Q: What does HSEsol give for the (110) facet of BiLaNi (space group F4̄3m) (film 7.0 angstroms in thickness)?
A: The calculated bandgap is 0.25 eV.

Q: What does DFT-HSE06 give for As₂Cs₅Cu (space group R3̄m)?
A: The calculated bandgap is 1.44 eV.

Task: estimate the HISS+SOC result for the (100) facet of In₂IrO₆ (space group Pnnm) (film 10.0 angstroms in thickness).
Answer: calculated bandgap 0.00 eV

Task: estimate the M08-HX result for Cu₂HgS₄Si (space group I4̄2m).
Answer: calculated bandgap 4.31 eV

Task: estimate the BEEF-vdW result for the (110) surface of BaHg2 (space group Imma) (10.8 Å film).
Answer: calculated bandgap 0.00 eV

Q: What does DFT-HSE06 give for the (110) surface of Zn2PAt (space group I-42d) (4.2 Å film)?
A: The calculated bandgap is 3.11 eV.

Task: estimate the DFT-PBEsol result for the (100) facet of N₅NbY₄ (space group I4) (film 11.2 angstroms in thickness).
Answer: calculated bandgap 0.00 eV

Q: What does r2SCAN+SOC give for the (110) surface of AuCu (space group Pm-3m) (4.3 Å film)?
A: The calculated bandgap is 0.00 eV.

Q: What does DFT-HSE06 give for the (100) facet of Cd₂MgSSe₂ (space group Cmc2₁) (film 6.3 angstroms in thickness)?
A: The calculated bandgap is 3.13 eV.

Task: estimate the DFT-HSE06 result for the (101̄0) facet of Cd₂S₃Zn (space group P6₃mc) (film 10.4 angstroms in thickness).
Answer: calculated bandgap 2.59 eV

Task: estimate the DFT-r2SCAN result for wurtz-stannite Ag₂GeHgS₄ (space group Pmn2₁).
Answer: calculated bandgap 0.62 eV

Q: What does DFT-r2SCAN give for the (100) facet of AgN₂NaO₄ (space group Fdd2) (film 9.6 angstroms in thickness)?
A: The calculated bandgap is 2.36 eV.

Q: What does DFT-HSE06 give for the (110) surface of chalcopyrite CuGaTe2 (space group I-42d) (4.2 Å film)?
A: The calculated bandgap is 2.04 eV.
Experiment gives bulk CuGaTe2 (chalcopyrite, I-42d) a band gap of 1.18 eV.

Task: estimate the DFT-HSE06 result for the (001) surface of Bi2SSe2 (space group Pnma) (17.3 Å film).
Answer: calculated bandgap 1.60 eV

Q: What does DFT-r2SCAN give for AlCu₂Pt (space group C2/m)?
A: The calculated bandgap is 0.00 eV.

Q: What does BEEF-vdW give for Ga₂O₅Si (space group Cmcm)?
A: The calculated bandgap is 3.47 eV.

Q: What does DFT-HSE06 give for SeTeV₆ (space group Pm3̄)?
A: The calculated bandgap is 0.00 eV.

Q: What does DFT-HSE06 give for CsLiPbSe2 (space group C2/m)?
A: The calculated bandgap is 2.16 eV.

Task: estimate the HSEsol result for the (101) surface of Fe5Si (space group P4/mmm) (10.6 Å film).
Answer: calculated bandgap 0.00 eV

Q: What does DFT-HSE06 give for Ge₂NbSc₂Ti (space group P4̄m2)?
A: The calculated bandgap is 0.00 eV.

Task: estimate the DFT-HSE06 result for the (112̄0) facet of La₃NZn (space group R3̄c) (film 14.1 angstroms in thickness).
Answer: calculated bandgap 0.00 eV

Task: estimate the DFT-HSE06 result for the (111) facet of AsFe₃ (space group Pm3̄m) (film 8.3 angstroms in thickness).
Answer: calculated bandgap 0.00 eV

Task: estimate the GW (G₀W₀@PBEsol) result for W2SeTe3 (space group P21/m).
Answer: calculated bandgap 1.07 eV

Q: What does rev-vdW-DF2 give for Hf₃MnZr₂ (space group Cmmm)?
A: The calculated bandgap is 0.00 eV.